tetragonal intermetallic TaNb2Mn3 (space group P4/mmm) was studied in HSE06 hybrid DFT (remark: doubtful: it includes the strain energy of another functional's geometry), where its formation energy equals 0.47 eV/atom.